1. amorphous SiO2 with 4.1×10¹⁴ OH/cm², dichlorobis(cyclopentadienyl)hafnium adsorbed on a full inhibitor layer of bis(dimethylamino)dimethylsilane (bound by SiMe2(NMe2)2 + H* → SiC4H12N* + C2H7N; 2.1 per nm²), 1.45 nm² cell: transition-state theory on rev-vdW-DF2//r2SCAN+rVV10 (remark: not checked against measurements; one patch of a glass that a learned potential made; the slab has a lower form; with estimated vibrations) Arrhenius E_a for molecular desorption at 250 °C 0.70 eV, log10 of the rate coefficient for molecular desorption in s⁻¹ at 150 °C 9.3, log10 of the rate coefficient for molecular desorption in s⁻¹ at 250 °C 10.9, log10 of the rate coefficient for molecular desorption in s⁻¹ at 350 °C 12.0
2. amorphous Al2O3 with 7.2 OH per nm², MoO2Cl2 adsorbed on a full inhibitor layer of ethanethiol (bound by EtSH + OH* → C2H5S* + H2O; 4.5 per nm²), less one molecule per cell,, 1.11 nm² cell: transition-state theory on r2SCAN+rVV10 (remark: not checked against measurements; one patch of a glass that a learned potential made; the slab has a lower form; with estimated vibrations) Arrhenius E_a for molecular desorption at 400 °C 1.17 eV, base-10 logarithm of the Arrhenius A factor for non-dissociative desorption in s⁻¹ at 400 °C 18.2, log10 of the rate coefficient for molecular desorption in s⁻¹ at 250 °C 6.9, log10 of the rate coefficient for molecular desorption in s⁻¹ at 400 °C 9.4, log10 of the rate coefficient for molecular desorption in s⁻¹ at 550 °C 11.0
3. bare W(110) surface, tetrakis(ethylmethylamido)hafnium adsorbed on a full inhibitor layer of acetylacetone (enol) (bound by Hacac → C5H7O2* + ½ H2; 2.7 per nm²), less one molecule per cell,, 1.48 nm² cell: transition-state theory on rev-vdW-DF2//r2SCAN+rVV10 (remark: not checked against measurements; with estimated vibrations) Arrhenius E_a for molecular desorption at 250 °C 0.80 eV, log10 of the rate coefficient for molecular desorption in s⁻¹ at 150 °C 10.9, log10 of the rate coefficient for molecular desorption in s⁻¹ at 250 °C 12.7
4. bare C54-TiSi2(001), MoO2Cl2 adsorbed on a full inhibitor layer of trimethoxy(propyl)silane (bound by Si(nPr)(OMe)3 → SiC5H13O2* + CH3O*; 1.3 per nm²), less one molecule per cell,, 1.57 nm² cell: transition-state theory on optB88-vdW//r2SCAN+rVV10 (remark: not checked against measurements; the slab has a lower form; with estimated vibrations) Arrhenius E_a for molecular desorption at 400 °C 4.60 eV, log10 of the rate coefficient for molecular desorption in s⁻¹ at 250 °C -26.5, log10 of the rate coefficient for molecular desorption in s⁻¹ at 400 °C -16.6, log10 of the rate coefficient for molecular desorption in s⁻¹ at 550 °C -10.3
5. amorphous Ta2O5 with 4.7 OH per nm², MoO2Cl2 adsorbed on a full inhibitor layer of butylphosphonic acid (bound by BuPO3H2 + OH* → PC4H10O3* + H2O; 4.7 per nm²), less one molecule per cell,, 1.27 nm² cell: transition-state theory on HSE06-D3(BJ)//r2SCAN+rVV10 (remark: not checked against measurements; one patch of a glass that a learned potential made; the reference layer relaxed to a lower form; the slab has a lower form; with estimated vibrations) Arrhenius E_a for molecular desorption at 400 °C 1.28 eV, log10 of the rate coefficient for molecular desorption in s⁻¹ at 250 °C 5.5, log10 of the rate coefficient for molecular desorption in s⁻¹ at 400 °C 8.3, log10 of the rate coefficient for molecular desorption in s⁻¹ at 550 °C 10.0
6. amorphous HfO2 with 6.7×10¹⁴ OH/cm², tetrakis(tert-butoxo)hafnium adsorbed on a full inhibitor layer of aniline (bound by aniline + OH* → C6H6N* + H2O; 4.2 per nm²), 1.19 nm² cell: transition-state theory on ωB97M-V//r2SCAN+rVV10 (remark: not checked against measurements; crowded by its periodic images; one patch of a glass that a learned potential made; with estimated vibrations) Arrhenius E_a for molecular desorption at 250 °C 1.09 eV, log10 of the rate coefficient for molecular desorption in s⁻¹ at 150 °C 7.8, log10 of the rate coefficient for molecular desorption in s⁻¹ at 250 °C 10.3, log10 of the rate coefficient for molecular desorption in s⁻¹ at 350 °C 12.0
7. amorphous TiO2 with 4.1 OH per nm², butanal adsorbed, 1.46 nm² cell: transition-state theory on rev-vdW-DF2//r2SCAN+rVV10 (remark: not checked against measurements; one patch of a glass that a learned potential made) Arrhenius E_a for molecular desorption at 250 °C 0.91 eV, log10 of the rate coefficient for molecular desorption in s⁻¹ at 150 °C 6.8, log10 of the rate coefficient for molecular desorption in s⁻¹ at 250 °C 8.9, log10 of the rate coefficient for molecular desorption in s⁻¹ at 350 °C 10.3, log10 of the rate coefficient for molecular desorption in s⁻¹ at 450 °C 11.3
8. amorphous InGaZnO4 with 6.9×10¹⁴ OH/cm², HfCl4 adsorbed on a full inhibitor layer of aniline (bound by aniline + OH* → C6H6N* + H2O; 4.3 per nm²), less one molecule per cell,, 1.16 nm² cell: transition-state theory on optB88-vdW//r2SCAN+rVV10 (remark: not checked against measurements; one patch of a glass that a learned potential made; the slab has a lower form; with estimated vibrations) Arrhenius E_a for molecular desorption at 250 °C 1.32 eV, log10 of the rate coefficient for molecular desorption in s⁻¹ at 150 °C 3.3, log10 of the rate coefficient for molecular desorption in s⁻¹ at 250 °C 6.3, log10 of the rate coefficient for molecular desorption in s⁻¹ at 350 °C 8.4
9. bare Mo(110), trimethylamine adsorbed, 1.12 nm² cell: transition-state theory on rev-vdW-DF2//r2SCAN+rVV10 (remark: this method missed its lab check on desorption) Arrhenius E_a for molecular desorption at 250 °C 1.08 eV, log10 of the rate coefficient for molecular desorption in s⁻¹ at 150 °C 3.9, log10 of the rate coefficient for molecular desorption in s⁻¹ at 250 °C 6.4, log10 of the rate coefficient for molecular desorption in s⁻¹ at 350 °C 8.0, log10 of the rate coefficient for molecular desorption in s⁻¹ at 450 °C 9.2
10. bare Ru(0001) surface, (1,3-cyclohexadiene)(p-cymene)ruthenium adsorbed on a full inhibitor layer of aniline (bound by aniline → C6H6N* + ½ H2; 1.9 per nm²), less one molecule per cell,, 1.57 nm² cell: transition-state theory on rev-vdW-DF2//r2SCAN+rVV10 (remark: not checked against measurements; crowded by its periodic images; with estimated vibrations) Arrhenius E_a for molecular desorption at 250 °C 2.35 eV, log10 of the rate coefficient for molecular desorption in s⁻¹ at 150 °C -8.3, log10 of the rate coefficient for molecular desorption in s⁻¹ at 250 °C -2.9, log10 of the rate coefficient for molecular desorption in s⁻¹ at 350 °C 0.7
11. non-crystalline Si3N4 with 4.3 surface NH2 and 4.3 surface NH per square nanometer, RuO4 adsorbed on a full inhibitor layer of 2,2,6,6-tetramethyl-3,5-heptanedione (enol) (bound by Hthd + NH2* → C11H19O2* + NH3; 1.7 per nm²), 1.16 nm² cell: transition-state theory on r2SCAN+rVV10 (remark: not checked against measurements; its electronic state is in doubt; one patch of a glass that a learned potential made; the slab has a lower form; with estimated vibrations) Arrhenius E_a for molecular desorption at 250 °C 0.43 eV, base-10 logarithm of the Arrhenius A factor for non-dissociative desorption in s⁻¹ at 250 °C 15.4, log10 of the rate coefficient for molecular desorption in s⁻¹ at 150 °C 10.2, log10 of the rate coefficient for molecular desorption in s⁻¹ at 250 °C 11.2, log10 of the rate coefficient for molecular desorption in s⁻¹ at 350 °C 11.9
12. bare Cu(111), MoCl5 adsorbed on a full inhibitor layer of pyridine (bound by pyridine → C5H4N* + ½ H2; 4.7 per nm²), less one molecule per cell,, 1.48 nm² cell: transition-state theory on rev-vdW-DF2//r2SCAN+rVV10 (remark: not checked against measurements; with estimated vibrations) Arrhenius E_a for molecular desorption at 400 °C 2.53 eV, log10 of the rate coefficient for molecular desorption in s⁻¹ at 250 °C -6.7, log10 of the rate coefficient for molecular desorption in s⁻¹ at 400 °C -1.2, log10 of the rate coefficient for molecular desorption in s⁻¹ at 550 °C 2.2